DFT results

formula & symmetry & case & method & remark & result & measured \\
\hline
Yb4Os7Ge6 & Im-3m & neutral Ge vacancy, 34-atom cell, from the pure elements & DFT-HSE06 & doubtful: it includes the strain energy of another functional's geometry & defect formation energy 3.30 eV & - \\
SrAgTeF & P4/nmm & (100) surface, 10.7 Å film & DFT-HSE06 & - & surface energy 0.52 J/m2 & - \\
(010) Ba$_{6}$O$_{5}$F surface & C2/m & 17.4 Å film & vdW-DF3-opt2 & doubtful: it includes the strain energy of another functional's geometry & surface energy 1.00 J/m2 & - \\
CsSrN$_{9}$ & C2/c & - & GAM & - & theoretical widest gap near the Fermi level 4.003 eV; theoretical gap between filled and empty levels 4.003 eV & - \\
RbUCuS$_{3}$ & Cmcm & Cl atom occupying a S lattice site (ClS) (5-fold site), 1 in 18 & BEEF-vdW & doubtful: it includes the strain energy of another functional's geometry & substitution energy -0.01 eV & - \\
Sn$_{2}$Si$_{7}$C & R3m & - & PET-OMAD-S (machine-learned potential) & without LO-TO splitting & top optical phonon 714 cm-1 & - \\
Ga5NPAs3 & Cm & (010) surface, 7.6 Å film & DFT-HSE06 & - & ionization energy 5.62 eV & - \\
BeGaAlTe$_{4}$ & I$\bar{4}$ & neutral Te vacancy (VTe), 35-atom cell, from the pure elements & r2SCAN+D4 & doubtful: it includes the strain energy of another functional's geometry & defect formation energy 2.71 eV & - \\
TiPtNiZn & I$\bar{4}$m2 & Hf atom occupying a Ti lattice site (HfTi), 1 in 8 & DFT-HSE06 & - & density of states within about 0.4 eV of the Fermi level 0.240 states/eV per atom & - \\
ZrAuZn$_{4}$ & P6/mmm & neutral Zr vacancy (VZr), 36-atom cell, from the pure elements & DFT-HSE06 & doubtful: it includes the strain energy of another functional's geometry & defect formation energy 2.11 eV & - \\
MgCu$_{2}$SiSe$_{4}$ & Pmn2$_{1}$ & Co atom occupying a Cu lattice site (CoCu), 1 in 8 & DD-RSH-CAM & - & theoretical widest gap near the Fermi level 2.083 eV; theoretical gap between filled and empty levels 2.083 eV; net spin moment of the cell 2 μB; largest spin moment on one atom 1.998 μB & - \\
NaY$_{2}$AgSe$_{4}$ & P2/m & neutral Na vacancy (VNa), 32-atom cell & DFT-r2SCAN & - & mean outward shift of the defect site's first shell of neighbours 0.016 Å; largest shift of a host atom 0.170 Å & - \\
Mg4SnTe2Se3 & Cm & - & PBEsol0 & - & theoretical band gap 2.98 eV & - \\
CdIn$_{2}$SnO$_{6}$ & R3 & Pb atom occupying an In lattice site (PbIn) (site 1 of 2), 1 in 6 & r2SCAN+SOC & doubtful: it includes the strain energy of another functional's geometry & substitution energy 2.96 eV & - \\
In$_{4}$AlP$_{2}$As$_{3}$ & Cm & - & DFT-PBEsol & - & longitudinal speed of sound in a polycrystal 4.594 km/s; transverse speed of sound in a polycrystal 2.506 km/s; elastic Debye temperature 281.4 K & - \\
In3GaAl3P7 & R3m & Mg substituting for In (site 1 of 3), 1 in 9 & r2SCAN+SOC & doubtful: it includes the strain energy of another functional's geometry & substitution energy 0.20 eV & - \\
CdGeBr$_{4}$ & C2/m & - & r2SCAN+rVV10 & doubtful & hole mass (harmonic mean over directions) 1.258 m_e & - \\
Hf3Zn2In & P4/mmm & - & DFT-r2SCAN & - & volume 18.9 Å³/atom & - \\
Mg$_{5}$Au$_{6}$Ga & C2/m & neutral Ga on the Mg site (GaMg) (next to 8 Au), 24-atom cell & LDA+SOC & doubtful & density of states within about 0.4 eV of the Fermi level 0.321 states/eV per atom & - \\
(001) SnGe surface & Pmma & 12.3 Å film, hydrogen-capped & DFT (LDA) & - & ionization energy 4.56 eV & - \\
NbNi$_{5}$ & F$\bar{4}$3m & - & MS-B86bl & - & density of states within about 0.4 eV of the Fermi level 0.873 states/eV per atom & - \\
rock-salt InAs & - & - & MS-B86bl & - & density of states within about 0.4 eV of the Fermi level 0.518 states/eV per atom & - \\
AgGaTe$_{2}$ & I$\bar{4}$2d & - & DFT-r2SCAN & doubtful: the k-mesh, or the interpolation on it, may be too coarse & lattice constant a 6.399 Å; lattice constant c 12.02 Å & a = 6.29, c = 11.95 Å (chalcopyrite, 298 K) \\
Y4SiSb2 & I-42d & As substituting for Sb, 1 in 8 & DFT-PBEsol & - & substitution energy -0.48 eV & - \\
Au$_{3}$Ag$_{5}$In$_{4}$ & P3m1 & neutral Au on the Ag site (AuAg) (next to 6 Ag and 6 In), 48-atom cell & DFT-HSE06 & - & density of states within about 0.4 eV of the Fermi level 0.248 states/eV per atom & - \\
chalcopyrite ZnSnAs$_{2}$ & - & Cu atom occupying a Sn lattice site (CuSn), 1 in 10 & optB88-vdW & - & theoretical gap between filled and empty levels 0.000 eV & - \\
Ta$_{4}$MoW$_{3}$N$_{4}$ & I4mm & - & r2SCAN-L & doubtful: it includes the strain energy of another functional's geometry & energy of mixing from TaMoN and TaWN in the P4/nmm structure -0.631 meV/atom & - \\
VOBr$_{2}$ & Immm & 2D slab, 2 layers & r2SCAN+D3(BJ) & - & largest spin moment on one atom 0.906 μB & - \\
(11$\bar{2}$0) Mg$_{4}$ZnSe$_{5}$ surface & R3m & 4.1 Å film & N12-SX & - & electron affinity 2.78 eV & - \\
Sc$_{2}$BiO$_{2}$ & I4/mmm & - & MS1 & - & theoretical band gap 0.00 eV & - \\
(110) Zr$_{2}$Ti$_{2}$CrN$_{5}$ surface & I4/mmm & 6.6 Å film & DFT-r2SCAN & - & mean distance to the nearest neighbour 2.106 Å; distance between the film's outermost nuclei 4.597 Å; shortest distance between two atoms 1.976 Å & - \\
MgZn$_{3}$SeTe$_{3}$ & Pmm2 & - & DFT (LDA) & doubtful & hole mass (harmonic mean over directions) 0.229 m_e & - \\